First-principles data

PbPdBr6 in C2/c / r2SCAN+rVV10 / calculated energy gap: 1.12 eV